WMnB8 in P2/m; PBE; W-site bond length averaged over the 12 nearest neighbours 2.267 angstrom